Calculated properties

PET-OMAD-S+D3(BJ) (machine-learned potential) gives Al2BAs3 [I-4m2] ((001) plane strained biaxially by -1.5%) a volume per atom of 18.8 Å³ per atom. SG4 gives MgInZr2 [P4/mmm] (at the lattice parameters of Zr2InAl) a mean density of states in a window of roughly ±0.2 eV centred on EF of 0.847 states/eV per atom and a mean Fermi velocity ⟨vF⟩ of 3.268 10⁵ m/s. SOGGA gives Sn2F3I [Cmcm] a computed VBM–CBM gap of 2.38 eV. SevenNet-0 (machine-learned potential) predicts that BaRbBO3 [C2/m] has a volume per atom of 17.2 Å³ per atom. DFT-r2SCAN predicts that hexagonal La2O3 (under +2.4% shear between [0001] and [11-20]) has a strain energy per atom of 1.889 meV per atom and a shear component of the stress tensor of 1.535 GPa. DFT-r2SCAN gives AlGaZnSeS2Te [P1] an E_form of -0.85 eV atom⁻¹. SevenNet-0 (machine-learned potential) predicts that Pd7InAu4 [P-43m] (remark: doubtful: the cell and its end members may not have kept one structure) has an enthalpy of mixing ΔH_mix from the Fm-3m end members AuIn2 and AuPd2 of -49.98 meV per atom. GW (G0W0 from HSE06) gives SnCdCu2Te4 [I-42m] a computed VBM–CBM gap of 0.58 eV.